Task: estimate the DFT (r2SCAN) result for a zinc interstitial defect in gallium arsenide (defect charge of +2).
Answer: on-site IFC of Zn (isotropic) 4.7 eV/Å²

Q: What does scalar-relativistic ωB97M-V give for an isolated pair of neutral Ta and Re atoms (lowest electronic state found, head-on collision, by centre-of-mass energy) (remark: not checked against measurements; lacks spin-orbit coupling, which matters here)?
A: The apsis of the collision at 1 eV is 1.733 Å, the apsis of the collision at 3 eV is 1.675 Å, the apsis of the collision at 10 eV is 1.558 Å, the apsis of the collision at 30 eV is 1.399 Å and the apsis of the collision at 100 eV is 1.186 Å.

Q: What does r2SCAN-D4//ωB97X-D3(BJ) give for gaseous PbF⁻ (triplet, anion of: lead monofluoride) (remark: the singlet is spin-contaminated, so the true gap is probably about twice this)?
A: The singlet–triplet electronic energy gap (ES − ET) is 0.20 eV.

Task: estimate the DFT (r2SCAN) result for S on N's site at the I2 stacking fault on (0001) in indium nitride [P6_3mc] (defect charge of +1).
Answer: Q_Bader(S), site nearest the fault plane -1.04 e, dNN(S), site closest to fault plane 2.492 Å, Bader charge of S far from the fault -1.06 e and dNN(S) far from the fault 2.492 Å

Task: estimate the ωB97X-D3(BJ) result for TaCl5 + HI → TaCl4I + HCl (gas-phase protonolysis).
Answer: ΔS of reaction at 1 bar and 298 K 6.5 J/(mol K) and ΔZPVE from reactants to products 1.9 kJ mol⁻¹

Task: estimate the optB88-vdW//PBE0-D3(BJ) result for the gas-phase reaction WF4 → WF3 + F.
Answer: reaction enthalpy at 298 K 563.3 kJ mol⁻¹

Q: What does r2SCAN ΔSCF on HSE06 geometries give for an Al atom (bonded to 5 O at 1.82 to 1.97 Å; 1.6 Å from the defect's centre; 0.1 Å into the amorphous ZrO2 from the interface) at an O vacancy (charge +1; spin moment 1 μB; 1.7 Å into the amorphous ZrO2 from the interface) in a stack of bilayer of a-ZrO2 on top of a-Al2O3 (remark: atoms' shifts narrowly missed their lab check; one small model of the interface; the mean of any spin-split line; includes a wider rearrangement of the stack; the carrier is trapped on other atoms nearby; the frozen core made Al's shifts 12% off in test molecules)?
A: The Al 2p binding energy shift with respect to the same atom without the defect is -0.11 eV.

Q: What does PBE0-D3(BJ)//ωB97X-D3(BJ) give for the gas-phase dissociative electron attachment e⁻ + InEt3 → InEt2⁻ + C2H5 (remark: not checked against measurements)?
A: The minimum energy thermochemically required for the reaction at 0 K is 1.12 eV.

Q: What does r2SCAN ΔSCF on r2SCAN+rVV10 geometries give for a C atom (bonded to H and 2 C) of intact adsorbed acetylacetone (enol) on amorphous Al2O3 with 7.2 OH per nm² (coverage 0.90 per nm²) (remark: one small patch, and a learned potential made the glass; the surface is metastable, as it has a lower form)?
A: The carbon 1s ionisation energy referred to the adsorbate-free surface's vacuum level after calibration against a single measured line is 290.43 eV.

Q: What does DFT (r2SCAN) give for the recoil ejection of SiF from the surface of Si(100)-(2×1), with one H on each dimer atom, then modified (H replaced by F: 5.1 per nm²) (kick along the outward normal to the group SiF as a whole, which has 3 Si-Si bonds to the surface and whose Si lies 1.52 Å below the highest atom, 1.18 nm² cell at 0 K)?
A: The mean length of its Si-Si bonds to the surface (before the kick) is 2.37 Å, the Si-F bond length within the group (before the kick) is 1.61 Å and the summed Bader atomic charges of the moiety before the momentum kick is -0.05 e.

Q: What does LAK give for hydrogen interstitial in an amorphous Al2O3 capacitor stack with Ru(0001) electrodes (9.0 Å from the electrode's outer plane at interface 2, in the amorphous Al2O3, 10.5×10¹³ per cm²) (remark: one site in one model; the charge is unsure)?
A: The defect charge state with EF aligned to the electrode Fermi level is 1 e.

Q: What does scalar-relativistic CCSD(T) give for the Re + Hg system (two neutral atoms in free space) (lowest state found, impact parameter b = 0, vs. Ecm) (remark: not checked against measurements)?
A: The apsis of the collision at 300 eV is 1.026 Å.

Q: What does rev-vdW-DF2 give for the reaction C5H6* → C5H5* + H* on the Al-terminated RuAl(100) surface (remark: this method missed its lab check)?
A: The reaction barrier measured from the adsorbed reactant is 0.82 eV and the energy of the activated complex relative to the reactant in the gas phase is -0.70 eV.

Task: estimate the PW6B95-D3(BJ)//ωB97X-D3(BJ) result for the product complex of the gas-phase abstraction MoI4 + SiH3 → MoI3 + SiH3I (quartet) (remark: not checked against measurements).
Answer: H_rel (298 K, separated reactants as zero) -119.7 kJ mol⁻¹

Q: What does r2SCAN+rVV10 give for AlN(10-10), initially unterminated, after 1.1 N/nm² were exchanged for 3 Cl each (in-plane supercell area: 0.93 nm2)?
A: The shift of the vacuum level from the unmodified surface, relative to the potential deep in the slab is 1.39 eV.

Task: estimate the r2SCAN+rVV10 result for the reaction [CH3O]* + Hf(NMe2)4 → NMe2* + [CH3O]Hf(NMe2)3 (Hf(NMe2)4 = tetrakis(dimethylamido)hafnium) at a full inhibitor layer of trimethoxy(propyl)silane (bound by Si(nPr)(OMe)3 → SiC5H13O2* + CH3O*; 1.7 per nm²) on pristine TiN(100) (1.78 nm² periodic slab model) (remark: an unconfirmed saddle).
Answer: interatomic distance between the reacting hafnium and oxygen atoms at the transition state 2.06 Å, interatomic distance between the reacting nitrogen and titanium atoms at the transition state 2.11 Å and interatomic distance between the reacting hafnium and nitrogen atoms at the transition state 3.09 Å

Task: estimate the HSE06 on r2SCAN+rVV10 geometries result for a 5-layer stack of WS2 in AbA CaC AbA BaB AcA stacking (registry given bottom first, anions in caps) (remark: not checked against measurements).
Answer: calculated bandgap 1.68 eV

Q: What does r2SCAN+rVV10 give for wurtzite AlN with Mg on 12.5% of the cation sites and W on 4.17% of the cation sites (stress-free, one quasi-random Al40Mg6W2N48 cell, single domain) (remark: not checked against measurements)?
A: The C11 is 356 GPa, the C12 is 134 GPa, the C13 is 110 GPa, the C33 is 293 GPa and the C44 is 109 GPa.

Q: What does r2SCAN+rVV10 give for the reaction O-H* + AlCl3 → O-AlCl2* + HCl (first ligand exchange) on hydroxylated monoclinic HfO2(-111), with 2.3 terminal OH and 2.3 bridging OH per nm² (computational cell spanning 1.31 nm^2) (remark: other bonds change too)?
A: The length of the newly formed Al–O bond in the product is 1.72 Å.

Q: What does DFT (r2SCAN) give for carbon interstitial solute in the (112)[1-10] symmetric tilt grain boundary of WSi2 with the C11b structure (1 solute atom per 0.82 nm²) (remark: not checked against measurements)?
A: The Rice-Wang change in work of separation per solute atom, solute left in its as-cleaved position (negative if embrittling) is -0.92 eV, the ΔW_sep (solute at its as-cleaved surface site) is -0.18 J m-2 and the ΔE_seg,FS of an interstitial solute from bulk WSi2, no solute repositioning after cleavage (negative if bound) is -3.21 eV.

Task: estimate the r2SCAN+rVV10//rev-vdW-DF2 result for CHNH adsorbed on Al/Ni-terminated NiAl(110) (remark: the same calculation in rev-vdW-DF2 missed its lab check).
Answer: E_f [CH4(g)/NH3(g)/H2(g) reference] 1.51 eV

Task: estimate the ωB97M-V//PBE0-D3(BJ) result for the gas-phase reaction SbH2(NHtBu) → SbH2(NH2) + Me2C=CH2 (remark: not checked against measurements).
Answer: reaction enthalpy at 298 K 64.8 kJ mol⁻¹, Gibbs energy change on reaction at 298 K and 1 bar 10 kJ mol⁻¹, Gibbs energy change on reaction at 500 K and 1 bar -27 kJ mol⁻¹ and Gibbs energy change on reaction at 700 K and 1 bar -64 kJ mol⁻¹

Q: What does DFT (r2SCAN) give for diffusion of the N vacancy along the (10-11) twin boundary in WC-type TaN (remark: not checked against measurements)?
A: The migration barrier along [1-210] is 2.07 eV, the migration barrier along [10-1-2] is 3.83 eV, the migration barrier along the easiest direction, referenced to bulk is -2.24 eV and the migration barrier in the easiest direction minus the bulk's, plus the segregation energy is -3.60 eV.

Q: What does PBE0-D3(BJ)//ωB97X-D3(BJ) give for gaseous AlFI (name: fluoroiodoaluminium) (remark: not checked against measurements)?
A: The first vertical ionization energy is 8.66 eV, the vertical electron affinity EA_v is 1.78 eV, the electron affinity (adiabatic) is 2.31 eV and the anion VDE is 2.72 eV.